{"compound": "AlBN2 (100)", "space_group": "#115", "system": "9.8 Å film", "method": "LAK", "VBM depth below vacuum [eV]": 5.76}
{"compound": "CdSn3Te4", "space_group": "#221", "method": "LAK", "mean atomic volume [Å^3/atom]": 33.4}
{"compound": "GaNbO4 (010)", "space_group": "#30", "system": "9.3 Å film", "method": "r²SCAN", "VBM depth below vacuum [eV]": 9.05}
{"compound": "Pb2Cd2S3Se", "space_group": "#166", "method": "HSE", "computed max. energy gap near E_F [eV]": 1.177, "computed gap between the highest occupied and lowest unoccupied levels [eV]": 1.177}
{"compound": "CaNiIn2 (001)", "space_group": "#63", "system": "3.8 Å film", "method": "MACE-MPA-0 (machine-learned potential)", "γ_surf [J/m2]": 0.92}
{"compound": "LaY2AlC", "space_group": "#123", "system": "neutral carbon-site vacancy (V(C)), 40-atom cell", "method": "HSE", "electronic density of states near the Fermi level (within about 0.4 eV) [states/eV per atom]": 0.303}
{"compound": "Ti3Fe8Pt", "space_group": "#156", "system": "neutral titanium-on-iron antisite (Ti(Fe)) (site 3 of 4), 36-atom cell", "method": "r²SCAN", "remark": "doubtful", "electronic density of states near the Fermi level (within about 0.4 eV) [states/eV per atom]": 0.773, "spin polarization near the Fermi level [%]": -28.92, "total spin moment per cell [μ_B]": 44.72, "maximum site-projected spin moment [μ_B]": 2.648}
{"compound": "TiNb2As", "space_group": "P1", "system": "neutral Nb-on-As antisite, 32-atom cell, from the pure elements", "method": "r²SCAN", "energy of formation [eV]": 3.85}
{"compound": "4H-SnS2", "space_group": "#186", "system": "molybdenum-for-tin substitution (Mo(Sn)), 1 in 8", "method": "r2SCAN+rVV10", "total spin moment per cell [μ_B]": 2, "maximum site-projected spin moment [μ_B]": 1.363}
{"compound": "Mo2Pd3", "system": "(001) film, about 10 Å thick ({100} on the underlying cubic axes), with Pt for the outermost Pd", "method": "GGA-PBEsol", "electron work function [eV]": 4.76}
{"compound": "PdPt3Te8", "space_group": "R-3", "method": "DFT-LDA", "remark": "doubtful: differences from other cells or methods may come from unequal k-meshes, smearings or other settings", "K_0 [GPa]": 109}
{"compound": "LaTiPO", "space_group": "#129", "system": "zirconium-for-lanthanum substitution (Zr(La)), 1 in 8", "method": "r2SCAN+SOC", "electronic density of states near the Fermi level (within about 0.4 eV) [states/eV per atom]": 0.476}
{"compound": "Cs3Rb3Bi2", "system": "(11-20) slab, about 10 Å thick, with K for the outermost Cs", "method": "GGA-PBEsol", "electron work function [eV]": 2.59}
{"compound": "MnSe2O5 (001)", "space_group": "#15", "system": "7.6 Å film", "method": "GGA-PBEsol", "VBM depth below vacuum [eV]": 4.41}
{"compound": "BaIrP (001)", "space_group": "#64", "system": "15.4 Å film", "method": "r²SCAN", "electronic density of states near the Fermi level (within about 0.2 eV) [states/eV per atom]": 0.776}
{"compound": "KLiO (001)", "space_group": "#64", "system": "9.6 Å film", "method": "HSE", "EA [eV]": 1.65}
{"compound": "Li2BaAsP", "space_group": "#42", "method": "HSE", "mean atomic volume [Å^3/atom]": 20.8}
{"compound": "HfZr3NbN5", "space_group": "I4mm", "system": "neutral Hf vacancy, 50-atom cell, from the pure elements", "method": "GGA-PBEsol", "remark": "doubtful: the cells may differ in a second way, such as a distortion that only some of them made, so their differences needn't come from the stated change", "energy of formation [eV]": 2.67}
{"compound": "V3MnGa2C2", "space_group": "#156", "system": "neutral hydrogen interstitial (H(i)), 32-atom cell, from the pure elements", "method": "MS0", "remark": "doubtful: it includes the strain energy of another functional's geometry", "energy of formation [eV]": 0.56}
{"compound": "Mn2Fe3Co2", "space_group": "#12", "method": "GGA-PBEsol", "computed energy band gap [eV]": 0.00}
{"compound": "TlSe-type InGaTe2", "system": "phosphorus-for-indium substitution (P(In)), 1 in 8", "method": "HSE", "total spin moment per cell [μ_B]": 2, "maximum site-projected spin moment [μ_B]": 0.723}
{"compound": "Zr8Ga3Co", "space_group": "P422", "method": "r²SCAN", "mean atomic volume [Å^3/atom]": 19.9}
{"compound": "LiAgSO4", "space_group": "#82", "method": "HSE", "mean atomic volume [Å^3/atom]": 14.1}
{"compound": "MgSiO3 ilmenite", "system": "carbon-for-oxygen substitution (C(O)), 1 in 42", "method": "DSH", "computed max. energy gap near E_F [eV]": 5.208, "computed gap between the highest occupied and lowest unoccupied levels [eV]": 5.208, "total spin moment per cell [μ_B]": 2, "maximum site-projected spin moment [μ_B]": 0.807, "measured": "undoped MgSiO3 (enstatite, Pbca): band gap 8.8 eV (300 K, normal-incidence specular reflectance)"}
{"compound": "PdZn5", "space_group": "Amm2", "system": "(010) surface, 8.4 Å film", "method": "GGA-PBEsol", "γ_surf [J/m2]": 1.14}
{"compound": "Mg2Sc2Ag3 (0001)", "space_group": "#166", "system": "14.2 Å film", "method": "r2SCAN+SOC", "electronic density of states near the Fermi level (within about 0.2 eV) [states/eV per atom]": 0.668}
{"compound": "Cs2Rb3CuSb2", "space_group": "#160", "method": "GGA-PBEsol", "computed energy band gap [eV]": 0.91}
{"compound": "Pt3S2Se2Te2", "space_group": "#156", "system": "neutral tellurium-on-platinum antisite (Te(Pt)) (next to 3 S and 3 Se), 36-atom cell", "method": "DFT-LDA", "electronic density of states near the Fermi level (within about 0.4 eV) [states/eV per atom]": 0.326}
{"compound": "Li5AgI6", "space_group": "#157", "method": "GGA-PBEsol", "electron effective mass [m₀]": 0.33}
{"compound": "HgZn3S4", "space_group": "Pm", "system": "P substituting for S (site 3 of 4), 1 in 16", "method": "DFT-LDA", "remark": "doubtful: it includes the strain energy of another functional's geometry", "substitution energy E_sub [eV]": 2.45}
{"compound": "ReB2-type RuB2 (10-10)", "system": "10.0 Å film", "method": "PBEsol+DMFT", "largest persistent d-electron local moment in the paramagnet [μ_B]": 0.157, "highest instantaneous on-site magnetic moment of the d electrons [μ_B]": 1.526, "quasiparticle mass enhancement": 1.140}
{"compound": "CsRbCa2H6", "space_group": "#225", "method": "HSE", "computed energy band gap [eV]": 4.39}